Calculated properties

PET-MAD-S 1.6 (machine-learned potential) predicts that LaSc2S4I (P4/mmm) has a mean atomic volume of 31.0 Å³/atom. rev-vdW-DF2 predicts that AlBN2 (P-6m2) has a mean atomic volume of 11.4 Å³/atom.